Computed values

At the PBEsol level, Sr2ZnAl (R3m) shows a B0 of 20 GPa.